First-principles data

CuGa (space group Cmcm) by r²SCAN+rVV10 → mean atomic volume 14 Å3/atom
LiGaAsCl7 (space group P63mc) by r²SCAN+D4 → mean atomic volume 28 Å3/atom
Li2OsTaO6 (space group R3) by DFT-r2SCAN → mean atomic volume 10 Å3/atom
Ba4Lu2Ti2O11 (space group R32) by DFT-HSE06 → mean atomic volume 16 Å3/atom
Cs2TiSe3 (space group Cmcm) by DFT-PBE → mean atomic volume 36 Å3/atom
UTiTe3 (space group Cmcm) by DFT-PBE → mean atomic volume 28 Å3/atom
Na2CdO2 (space group C2) by DFT-r2SCAN → mean atomic volume 14 Å3/atom
Mn2Ge2P (space group P-4c2) by DFT-PBE → mean atomic volume 13 Å3/atom
CrF2 (space group P21/c) by r²SCAN+U → mean atomic volume 15 Å3/atom
LiCo2AlO4 (space group Pmn21) by r²SCAN+U → mean atomic volume 11 Å3/atom
LiAg2NiSbO5 (space group C2/m) by r²SCAN+U → mean atomic volume 13 Å3/atom
K2CrCl4 (space group Cmce) by DFT-r2SCAN → mean atomic volume 27 Å3/atom